{"compound": "cubic CoFe4Nb4Sb4", "space_group": "P-43m, #215", "method": "r2SCAN+rVV10", "formation energy [eV/atom]": -0.13}
{"compound": "triclinic Ca3Mg2FeC6O18", "space_group": "P-1, #2", "method": "r2SCAN+U", "largest atomic moment [μB]": 3.48, "magnetisation [T]": 0.00, "lead of parallel spins over the best other order [meV per magnetic atom]": -1}
{"compound": "rhombohedral Cu2Cs3Br9", "space_group": "R-3c, #167", "method": "r²SCAN", "shear modulus [GPa]": 6, "Young's modulus [GPa]": 14}
{"compound": "monoclinic UCr14Ni8Be8O40", "space_group": "P2/m, #10", "method": "r²SCAN", "formation energy [eV/atom]": -2.26}